Task: estimate the r2SCAN result for an O atom (bonded to 1 In, 1 Ga and 1 Zn; 2.77 Å from the defect) at an O vacancy holding one H (charge -1; as H on metal; the missing O was bonded to 2 Ga and 1 Zn; nearest metals Ga at 1.9 Å, Zn at 2.1 Å, Ga at 2.7 Å, Ga at 3.1 Å and Zn at 3.4 Å) in InGaZnO4 in the amorphous phase (remark: not checked against measurements; a learned potential made the glass; it may ionize in a larger cell; metals trap two of the electrons, and in HSE06 such forms are almost never as stable as charge +1; without the cell's charged background, about 0.2 eV higher per unit of positive charge; with the core hole its sign may differ).
Answer: initial-state O 1s binding-energy shift (relative to its element's mean in the defect-free film) -0.20 eV and initial-state O 1s binding-energy shift (relative to the same atom without the defect) -0.06 eV